First-principles data

Within PET-OMAD-S (machine-learned potential), Ga2Al2Sb3As (space group #6) is found to have a B0 of 52 GPa.